First-principles data

crystal	space group	case	functional	remark	result
C<sub>2</sub>H<sub>6</sub>Zn	P2<sub>1</sub>/c, #14	-	r2SCAN+D3(BJ)-ATM+SOC	doubtful	m<sub>h</sub>* (harmonic average over directions) 2.545 mₑ
Al<sub>3</sub>Sc<sub>2</sub>YN<sub>6</sub>	Cm, #8	-	DFT (r2SCAN)	-	m<sub>h</sub>* (harmonic average over directions) 0.470 mₑ
Cs<sub>3</sub>Cl<sub>2</sub>Br	P-6m2, #187	+1.6% uniaxial strain along [0001]	rSCAN	doubtful	m<sub>h</sub>* (harmonic average over directions) 4.026 mₑ
RbCsO<sub>2</sub>	C2/c, #15	on the lattice of CsKO2	DFT (PBEsol)	-	m<sub>h</sub>* (harmonic average over directions) 3.923 mₑ
zirconium germanate	P-4m2, #115	-	DFT (r2SCAN)	doubtful	m<sub>h</sub>* (harmonic average over directions) 1.576 mₑ
C<sub>10</sub>H<sub>6</sub>N<sub>4</sub>O<sub>4</sub>	Fmmm, #69	-	r2SCAN+D3(BJ)	doubtful	m<sub>h</sub>* (harmonic average over directions) 1.803 mₑ
ZrGe<sub>2</sub>O<sub>6</sub>	P-31m, #162	-	TASK	-	m<sub>h</sub>* (harmonic average over directions) 1.964 mₑ
Ga<sub>2</sub>Si<sub>2</sub>O<sub>7</sub>	C2/m, #12	-3.6% uniaxial strain along [001]	DFT (PBEsol)	-	m<sub>h</sub>* (harmonic average over directions) 1.478 mₑ; strain energy E<sub>s</sub> 10.63 meV per atom; uniaxial normal stress (compression negative) -8.540 GPa
gallium(III) sulfide	I4<sub>1</sub>md, #109	+1% uniaxial strain along [001]	mTASK	-	m<sub>h</sub>* (harmonic average over directions) 0.778 mₑ
Mo2S2SeTe	P3m1	-1% biaxial strain in the (0001) plane	rev-vdW-DF2	-	m<sub>h</sub>* (harmonic average over directions) 1.206 mₑ; strain energy E<sub>s</sub> 3.052 meV per atom; half-trace of the in-plane stress tensor (compression negative) -2.322 GPa
cesium manganese bromide	P6<sub>3</sub>/mmc, #194	-2% biaxial strain in the (0001) plane	hybrid DFT (HSE06)	not the ground state; doubtful	m<sub>h</sub>* (harmonic average over directions) 0.903 mₑ
Cs2PbF6	Fm-3m	on the lattice of Cs2SnF6	DFT (PBEsol)	doubtful	m<sub>h</sub>* (harmonic average over directions) 5.846 mₑ
SnZnCdO<sub>4</sub>	P2/m, #10	-	DFT (PBEsol)	-	m<sub>h</sub>* (harmonic average over directions) 1.690 mₑ; median of the optical transition energies 7.173 eV
Ga4BP5	R3m	-	PBEsol+D3	-	m<sub>h</sub>* (harmonic average over directions) 0.224 mₑ
Hf<sub>3</sub>SSe<sub>5</sub>	P31m, #157	-	vdW-DF2	-	m<sub>h</sub>* (harmonic average over directions) 0.695 mₑ; VRH shear modulus G 17.98 GPa; Hill Young's modulus E<sub>H</sub> 44.70 GPa; elastic tensor component C<sub>11</sub> 105.4 GPa; elastic tensor component C<sub>12</sub> 21.37 GPa
SnRhZrLi	F-43m, #216	-	M06-SX	doubtful	m<sub>h</sub>* (harmonic average over directions) 0.586 mₑ
TiSi2O6	C2	+1.8% shear strain between [001] and [010]	DFT-LDA	-	m<sub>h</sub>* (harmonic average over directions) 2.619 mₑ; strain energy E<sub>s</sub> 0.183 meV per atom; shearing stress (τ) 0.262 GPa
PbBa<sub>4</sub>O<sub>5</sub>	I4/m, #87	-	DFT (r2SCAN)	doubtful	m<sub>h</sub>* (harmonic average over directions) 0.856 mₑ
Ge<sub>4</sub>SSe<sub>3</sub>	Pm, #6	+2% uniaxial strain along [010]	rev-vdW-DF2	-	m<sub>h</sub>* (harmonic average over directions) 0.436 mₑ; strain energy E<sub>s</sub> 1.374 meV per atom; uniaxial normal stress (compression negative) 0.970 GPa
Pb<sub>5</sub>GeO<sub>8</sub>	P-1, #2	-	MVS	-	m<sub>h</sub>* (harmonic average over directions) 1.260 mₑ; median of the optical transition energies 5.898 eV
Zn<sub>3</sub>Mg<sub>2</sub>S<sub>2</sub>Se<sub>3</sub>	Imm2, #44	-	DFT (r2SCAN)	-	m<sub>h</sub>* (harmonic average over directions) 0.556 mₑ
ZnCd<sub>5</sub>MgTe<sub>7</sub>	R3m, #160	+1% uniaxial strain along [11-20]	DFT (r2SCAN)	-	m<sub>h</sub>* (harmonic average over directions) 0.285 mₑ; strain energy E<sub>s</sub> 0.385 meV per atom; uniaxial normal stress (compression negative) 0.407 GPa
Rb<sub>2</sub>SBr<sub>4</sub>	I4/mmm, #139	+3% shear strain between [100] and [001]	rSCAN	doubtful	m<sub>h</sub>* (harmonic average over directions) 7.394 mₑ
SrPbSbBr	R3m, #160	-	DFT-LDA	-	m<sub>h</sub>* (harmonic average over directions) 0.421 mₑ